DFT results

compound  case  theory  remark  ¹⁷O quadrupole coupling constant (C_Q) [MHz]
a-InGaZnO₄ at a low density of 5.24 g/cm³  O atom (bonded to 1 In, 2 Ga and 1 Zn at 1.89 to 2.35 Å), non-defective cell, melt-quench realization 5  HSE06 on r²SCAN geometries  such values missed their lab check; a learned potential made the glass  -2.78